| Formula | Symmetry | Case | Functional | Remark | Ballistic conductance (Fermi level shifted by -0.2 eV) [G₀] | Ballistic conductance (Fermi level shifted by -0.1 eV) [G₀] | Ballistic conductance (Fermi level shifted by +0.1 eV) [G₀] | Ballistic conductance (Fermi level shifted by +0.2 eV) [G₀] |
|---|---|---|---|---|---|---|---|---|
| Al3 Hf1 | I4/mmm | freestanding nanowire (growth direction [100], diameter 0.62 nm), D0_22, 7-atom repeat unit (Al5Hf2), T = 300 K, axial transport | DFT (r2SCAN) | not checked against measurements; magnetic here, unlike the bulk, perhaps spuriously; another spin state competes | 1.37 | 1.76 | 2.17 | 4.50 |